DFT results

* HfMgNiZn (F-43m): HISS+SOC computed band gap 0.0 eV
* AlBa3InO6 (Cmcm): r²SCANh computed band gap 2.4 eV
* C5Mo2Ti3 (C2/m): HSEsol computed band gap 0.0 eV
* Au5Pd4Sc (P-1): HSE06 computed band gap 0.0 eV
* AgMg7Pd2(11-20) (P3m1), 9.2 Å thick film: HSE06 computed band gap 0.0 eV
* Mo3Si4Ti2(100) (P21/c), 12.3 Å thick film: PBEsol computed band gap 0.0 eV
* Y3Au5 (P-62m), (10-10) surface, 6.3 Å film: HSE06 computed band gap 0.0 eV
* S5TeW3 (Cm): HSE06+D3(BJ) computed band gap 1.5 eV
* Co6Nb6Ta(10-11) (R-3m), 12.6 Å thick film: HSE06 computed band gap 0.0 eV
* B8FeMn7 (Cm): PBEsol computed band gap 0.0 eV
* PRhTi (F-43m): DD-RSH-CAM computed band gap 1.6 eV
* NiPtSi2 (Pmn21): HSE06 computed band gap 0.0 eV